First-principles data

Task: estimate the DD-PBE0 on HSE06 geometries result for Au at an interstitial site (Au_{i}) in diamond cubic Si (charge 0, spin 1/2, about Td symmetry, nucleus: Si with 4 Si at 2.36 Å, 7.08 Å from the atom with the most spin, mean of 4 alike) (remark: this charge is never the stable one; probably depends on the cell's size; rough, as it's sensitive to the k-mesh; the isotropic part lacks core polarization).
Answer: isotropic hyperfine constant a(²⁹Si) -4.89 MHz and axial spin-dipolar term b of the ²⁹Si A-tensor (A∥ = a_iso + 2b) -0.02 MHz